Calculated properties

Q: What does r2SCAN molecular dynamics give for the recoil ejection of Cu from the surface of initially adsorbate-free Cu(111) slab with F added at an areal density of 1.5 nm⁻² (kick along the outward normal to the Cu atom, which has 9 Cu-Cu and 1 Cu-F bonds to the surface and lies 1.40 Å below the highest atom, 0.66 nm² cell at 0 K, one trajectory after a recoil of 5.706 eV) (remark: may be off, as the trajectory didn't conserve energy well)?
A: The potential energy gained by the system at time 121.97 fs is 4.50 eV and the potential energy gained by the system at time 154.66 fs is 4.96 eV.

Q: What does LAK on r2SCAN geometries give for an O atom (bonded to 2 Ga; 3.88 Å from the defect) at interstitial H (charge -1; as a hydroxyl; nearest metals Zn at 2.5 Å, Zn at 2.7 Å, Zn at 2.8 Å, Ga at 2.9 Å and Ga at 3.0 Å) in amorphous ternary oxide containing gallium and zinc in a mole ratio of 1 to 2 (remark: such values missed their lab check; a learned potential made the glass; it may ionize in a larger cell; metals trap two of the electrons, and in HSE06 such forms are almost never as stable as charge +1)?
A: The nuclear quadrupole coupling constant C_Q of ¹⁷O is -4.60 MHz.

Task: estimate the r2SCAN+rVV10 result for hexagonal wurtzite AlN with 4.17% anion-site As doping (stress-free, Al48N46As2 cell).
Answer: volumetric mass density 3.367 g/cm³, effective polar phonon frequency normal to the c axis 656 cm⁻¹ and effective polar optical phonon frequency parallel to the c axis 592 cm⁻¹

Task: estimate the scalar-relativistic r2SCAN result for an isolated neutral Br–Ta atom pair (lowest electronic state found, classical scattering by the repulsive part of the potential, Ta striking Br at rest, by laboratory energy) (remark: not checked against measurements).
Answer: nuclear contribution to the stopping cross section at 326 eV 680 eV Å², nuclear contribution to the stopping cross section at 979 eV 1300 eV Å², nuclear contribution to the stopping cross section at 3265 eV 2420 eV Å² and nuclear contribution to the stopping cross section at 9794 eV 4060 eV Å²

Task: estimate the r2SCAN+rVV10 result for a C atom (in CH3; bonded to 3 H, and to 3 Mo of the surface) of reacted AlMe2(OiPr) (split into C4H10AlO (on Mo and O) and CH3 (on Mo)) on O-covered Mo(110) (0.50 ML, threefold sites, 2×1) (coverage 0.89 per nm²) (remark: other products may be lower).
Answer: min. C-H bond distance 1.10 Å, length of the longest carbon–hydrogen bond 1.11 Å, shortest adsorbate–surface C–Mo distance 2.27 Å, max. C-Mo bond length (adsorbate-substrate) 2.64 Å and Δz above the uppermost heavy atom of the adsorbate-free surface 0.8 Å

Q: What does transition-state theory on r2SCAN+rVV10 give for the reaction [C4H9S]* + CoCp(CO)2 → C5H5* + [C4H9S]Co(CO)2 (CoCp(CO)2 = dicarbonyl(cyclopentadienyl)cobalt) at a full inhibitor layer of butanethiol (bound by BuSH → C4H9S* + ½ H2; 5.7 per nm²) on bare Ru(0001) slab (1.57 nm² cell, gas at 10 Pa) (remark: not checked against measurements; a higher saddle may lie on the way; an inhibitor lifts off the surface, over an unknown barrier; from a constrained structure, not a true saddle; includes a rearrangement of the surface; other bonds change too; the products lie above the transition state; the top may be a constrained point on the way into the layer; with estimated vibrations)?
A: The Arrhenius activation energy referenced to the adsorbed state at 250 °C is 2.34 eV, the log10 of the forward prefactor in s⁻¹ at 250 °C, with the adsorbed state as the initial state is 11.6, the log10(k/s⁻¹) from the adsorbed state at 250 °C is -10.9 and the base-10 logarithm of the reactive sticking coefficient, 250 °C is -25.3.

Q: What does PBEsol (partly with r2SCAN force constants) + T-matrix and Boltzmann transport give for carbon at the oxygen position (CO) in MgO (magnesium oxide) [Fm-3m] (charge +4, C relaxed off the site, like an interstitial beside a vacancy, no free-carrier scattering, 1e20 defects/cm³, 300 K, relaxation-time approximation) (remark: the same calculation in r2SCAN missed its lab check on dopants that give free carriers; the defect's scattering is probably a little low)?
A: The phonon frequency f_50 at 50% of the accumulated κph is 5.0 THz and the phonon mean-free-path threshold below which 50% of heat conduction occurs is 26 nm.

Task: estimate the ωB97M-V/SMD//B3LYP-D4 with 12 explicit outer waters result for aqueous [Cu(OH)(H2O)5]⁺ (octahedral, doublet).
Answer: mean total outer-water charge ⟨Q_IAO⟩ 0.28 e

Task: estimate the rev-vdW-DF2 result for the reaction Ti(CH3)CpCl2* → TiCpCl2* + CH3* on Al-terminated γ-TiAl(110) (remark: this method puts whole depositions too far uphill).
Answer: ΔE_rxn (species adsorbed separately) -0.56 eV

Task: estimate the RPBE//r2SCAN+rVV10 result for the reaction Hhfac → hfac* + H* (by O-H scission; Hhfac = hexafluoroacetylacetone (enol)) on bare W(110) (1.13 nm² cell) (remark: not checked against measurements).
Answer: reaction energy from the separated reactants to the adsorbed products, with the surface annealed -2.28 eV

Task: estimate the r2SCAN-D4/SMD//B3LYP-D4 result for OH⁻-induced Si–Si bond breaking in water at a SiHF-Si edge position of the H-passivated Si10 cage mimicking Si(100) (3 further explicit waters, etchant at 1 mol/L, associative path) (remark: this method missed its lab check; rough, as its top isn't a saddle).
Answer: Δ‡G at 25 °C (greatest increase from the reactants or any preceding local minimum) 39.4 kJ/mol and common logarithm of the transition-state theory (TST) rate per bond per second in 1 molar etchant at 25 °C 5.9

Task: estimate the DFT-HSE06 result for the Nb_W-V_S defect pair in a free-standing 2H-WS2 monolayer (remark: the spin is unsure; such sites, shapes and spins missed their lab check).
Answer: total spin magnetisation (q = +1) 0.0 Bohr magnetons

Q: What does DFT-PBEsol give for the band of the antisymmetric C-H stretch of CH3 bonded to N (the lower in wavenumber of 2 such; 2 modes per cell) at the reacting site after the step O-H* + SiMe2(NMe2)2 → O-SiMe2(NMe2)* + HNMe2 on hydroxylated α-Al2O3(0001) (15.3 bridging OH/nm²) (1.4 nm² cell) (remark: not checked against measurements; the product may have lower forms; rough, from few k-points)?
A: The in-plane infrared intensity Ix + Iy per cell is 86 km/mol.

Task: estimate the ωB97M-V//r2SCAN+rVV10 result for the etch step *AlCl2 + Cl2(g) → *AlCl2-Cl + Cl (on 1 Al and 1 N) (Cl2 splitting its Cl-Cl bond; once the site has reacted with 2 Cl2) on bare (10-10) facet of AlN (0.93 nm² cell) (remark: not checked against measurements; a barrierless path may exist; a higher saddle may lie on the way; a lower path may exist; other bonds change too; the product is barely a minimum; the product isn't quite the equation's; the saddle covers only a later part of the step; the saddle covers only part of the step).
Answer: reverse barrier 0.00 eV

Task: estimate the DD-r2SCAN result for interstitial Re in diamond cubic Si [Fd-3m] (in its lowest form at each charge).
Answer: diagonal component of the isotropic elastic dipole tensor, P11 = P22 = P33 (charge state 0, positive for lattice expansion) 0.1 eV

Q: What does RPBE//r2SCAN+rVV10 give for the reaction NH2* → NH2(g) (desorption of a radical) at a surface Si atom at a step's edge on otherwise hydrogen-terminated 4H-SiC(000-1) surface with steps one bilayer high (a neighbouring Si bears H, 2.62 nm² cell) (remark: not checked against measurements)?
A: The energy of desorption is 3.86 eV.

Q: What does ωB97M-V//ωB97X-D3(BJ) give for the gas-phase dissociation RuBr2 → RuBr + Br (remark: not checked against measurements; includes a large, rough spin-orbit shift)?
A: The bond dissociation energy (BDE) at 0 K is 3.09 eV.

Q: What does LC-ωPBE give for a twofold-coordinated N with a dangling bond (bonded to two Si) near the Si3N4/Si(001) interface (3.1 Å into the amorphous Si3N4 from interface 1, total charge 0, reaction: N• + H2 → N-H + H) (remark: one path at one site in one model; not checked against measurements)?
A: The TS energy referenced to the separated reactants, neutral dangling bond and gas-phase H2 is 0.62 eV and the asymptotic reaction energy (separated reactants to separated products) is -0.39 eV.

Q: What does HSE06-D3(BJ)//r2SCAN+rVV10 give for the reaction Si(nPr)(OMe)3 → Si(nPr)(OMe)2* + OMe* (Si(nPr)(OMe)3 = trimethoxy(propyl)silane) on hydroxylated monoclinic ZrO2(-111) facet bearing 4.5 bridging OH groups per square nanometer (1.33 nm² cell) (remark: r2SCAN+rVV10 missed its lab check on barriers; includes a rearrangement of the surface)?
A: The activation energy Ea referenced to the adsorbed state is 0.76 eV.

Q: What does transition-state theory on rev-vdW-DF2//r2SCAN+rVV10 give for the reaction Ru(tmm)(CO)3 → Ru(tmm)(CO)2* + CO (Ru(tmm)(CO)3 = tricarbonyl(trimethylenemethane)ruthenium) at a full inhibitor layer of bis(dimethylamino)dimethylsilane (bound by SiMe2(NMe2)2 + H* → SiC4H12N* + C2H7N; 2.0 per nm²) on a-TiO2 (4.1 OH/nm²) (1.46 nm² cell, gas at 10 Pa) (remark: not checked against measurements; one patch of a glass that a learned potential made; with estimated vibrations)?
A: The log10 of the net rate per site in s⁻¹ at 150 °C, ignoring competing reactions is -19.4, the log10 of the net rate per site in s⁻¹ at 250 °C, ignoring competing reactions is -15.9 and the log10 of the net rate per site in s⁻¹ at 350 °C, ignoring competing reactions is -13.4.

Task: estimate the harmonic transition-state theory on r2SCAN+rVV10//rev-vdW-DF2 result for SiH2F2(ads) → SiH2F(ads) + F(ads) on Si-terminated tetragonal WSi2(112) (remark: the same calculation in rev-vdW-DF2 missed its lab check on barriers).
Answer: log10 of the forward rate constant in s⁻¹ at 200 °C 5.3, log10 of the forward rate constant in s⁻¹ at 300 °C 6.3, log10 of the forward rate constant in s⁻¹ at 400 °C 7.0, log10(k_rev/s⁻¹) at 300 °C, per site at unit coverages -2.8 and log₁₀ of the surface reaction probability per collision from the gas phase at 300 °C -6.7

Q: What does ωB97X-D3(BJ) give for the gas-phase oxidative addition Ru(CO)3 + SiH2Cl2 → Ru(SiH2Cl)Cl(CO)3?
A: The silicon–chlorine distance across the broken bond in the product is 3.63 Å, the MBO of the broken Si–Cl bond in the product is 0.00, the length of the new ruthenium–silicon bond in the reaction product is 2.30 Å, the Mayer bond index for the Ru-Si bond formed in the product is 1.03, the length of the new ruthenium–chlorine bond in the reaction product is 2.32 Å and the Mayer bond index for the Ru-Cl bond formed in the product is 0.91.

Task: estimate the DFT-PBEsol result for perovskite-type SrTiO3 incorporating 1 Sc on the Ti sublattice and 1 H in the interstices per 4 formula units (lowest arrangement found, stress-free, space group P1, pseudocubic axes a ≤ b ≤ c, single domain at 0 K and fixed strain) (remark: the same calculation in r2SCAN+rVV10 missed its lab check; the cell is polar, so this may be a frozen ferroelectric's response; omits the quantum motion that keeps real SrTiO3 non-polar).
Answer: ΔD/(ε0 ΔE) along b between E = ±1 MV/cm 117, induced polarization along b at 1 MV/cm (stiffer sense) 9.33 μC/cm2, energy stored per unit volume in a 1 MV/cm field along the stiffer of the ±b directions 3.33 J/cm³, P_ind along b at 1 MV/cm (softer field polarity) 11.29 μC/cm2 and energy storage density at 1 MV/cm along b, in the softer direction 3.72 J/cm³

Task: estimate the rev-vdW-DF2//r2SCAN+rVV10 result for the reaction O-H* + HfCl4 → O-HfCl3* + HCl at a full inhibitor layer of iodoethane (bound by EtI → C2H5* + I*; 1.7 per nm²) on a-HfO2 (6.7 OH/nm²) (1.19 nm² cell) (remark: not checked against measurements; one patch of a glass that a learned potential made).
Answer: apparent activation energy relative to the separated reactants -0.38 eV, activation energy Ea referenced to the adsorbed state 1.00 eV, change in transition-state energy due to the inhibitor (inhibited − uninhibited, most favorable site on each) 0.93 eV, energy change of reaction from isolated reactants to adsorbed products -0.57 eV and reaction energy from the separated reactants to the separated products -0.43 eV